{"formula": "amorphous InGaZnO4 with 6.9 OH per nm²", "case": "band of the rock of CH3 bonded to N (mixed with the umbrella of CH3 bonded to Si; the highest in wavenumber of 4 such; one mode per cell) at the reacting site before the step O-H* + O-SiMe2(NMe2)* → (O)2SiMe2* + HNMe2 (earlier: SiMe2(NMe2)2 binds at O-H and loses NMe2 as HNMe2), 1.2 nm² cell", "xc": "r²SCAN+rVV10", "remark": "such values missed their lab check in r2SCAN+rVV10; one small patch, and a learned potential made the glass", "harmonic frequency [1/cm]": 1274}
{"formula": "hydroxylated (101) face of α-cristobalite SiO2 with 4.9 OH nm⁻² present as single silanols", "case": "band of the O-H stretch of OH bonded to Si (one mode per cell) at the reacting site before the step Mg-O-H* + HfCl4 → Mg-O-HfCl3* + HCl (earlier: MgCp2 binds at O-H and loses Cp as CpH, then H2O replaces the grafted group's Cp with OH, releasing CpH), 1.6 nm² surface cell", "xc": "rev-vdW-DF2", "remark": "such values missed their lab check in r2SCAN+rVV10; other bonds also changed, which the equation doesn't show", "harmonic frequency [1/cm]": 3636}
{"formula": "silicon (100)-(2×1) surface with one NH2 group and one hydrogen atom per dimer and the groups lined up on one side of the row", "case": "band of the antisymmetric C-H stretch of CH3 bonded to N (the lower in wavenumber of 2 such; 3 modes per cell) at the reacting site after the step N-H* + Hf(NEtMe)4 → N-Hf(NEtMe)3* + HNEtMe, 1.2 nm² surface cell", "xc": "r²SCAN+rVV10", "remark": "the product may have lower forms", "intensity-weighted harmonic frequency ΣI_iω_i/ΣI_i [1/cm]": 2968, "anharmonic frequency (Morse estimate) [1/cm]": 2835, "harmonic vibrational frequency upon H-to-D isotopic substitution [1/cm]": 2196}
{"formula": "amorphous HfO2 surface carrying 6.7 × 10¹⁴ OH/cm²", "case": "band of the bend of OH bonded to two Hf (mixed with the antisymmetric Hf-O stretch of O bonded to two Hf; the 4th highest in wavenumber of 5 such; one mode per cell) at the reacting site before the step O-HfCl3* + H2O → O-HfCl2(OH)* + HCl (earlier: HfCl4 binds at O-H and loses Cl as HCl), 1.2 nm² surface cell", "xc": "GGA-PBEsol", "remark": "such values missed their lab check in r2SCAN+rVV10; one small patch, and a learned potential made the glass", "harmonic frequency [1/cm]": 812}
{"formula": "alpha-aluminium oxide", "sg": "R-3c", "case": "copper–carbon complex (Cu_i–C_O), charge 0, C1 symmetry, local vibrational mode: the 2nd highest of 2", "xc": "HSE06 at r²SCAN's lattice", "remark": "its lab check passed, but had no case like this; may lie within the host's longitudinal optical band", "harmonic vibrational frequency [1/cm]": 894}
{"formula": "(0001)-oriented β-Si3N4 with 6.0 NH2 and 6.0 NH surface species per nm²", "case": "band of the symmetric Si-N stretch of NH bonded to two Si (mixed with the antisymmetric Si-O stretch of O bonded to C and Si; the lower in wavenumber of 2 such; one mode per cell) at the reacting site after the step N-H* + Si(nPr)(OMe)3 → N-Si(nPr)(OMe)2* + MeOH, 1.5 nm² surface cell", "xc": "r²SCAN+rVV10", "remark": "such values missed their lab check in r2SCAN+rVV10; the product may have lower forms", "harmonic frequency [1/cm]": 775}
{"formula": "Mo(110) with no preadsorbed species", "case": "band of the wag of CH2 bonded to C and three Mo (one mode per cell) at the reacting site before the step Et* + H* → C2H6 (earlier: C2H6 dissociates at a bond to H), 1.1 nm² surface cell", "xc": "rev-vdW-DF2", "remark": "such values missed their lab check in r2SCAN+rVV10", "harmonic frequency [1/cm]": 1164}
{"formula": "hexagonal gallium mononitride", "case": "nitrogen–scandium complex (N_i–Sc_Ga), charge -1, C1 symmetry, local vibrational mode: the 3rd highest of 5", "xc": "RPBE at r²SCAN's lattice", "remark": "the structure may be metastable in r2SCAN; may lie within the host's longitudinal optical band", "harmonic vibrational frequency [1/cm]": 751}